Simulation summary

Hf4Zr4SiCN6 [P2/m]
functional: PBE
remark: doubtful: the cell and its end members may not have kept one structure
enthalpy of mixing ΔH_mix from the R-3m end members Hf2Zr2CN3 and Hf2Zr2SiN3: 108.5 meV per atom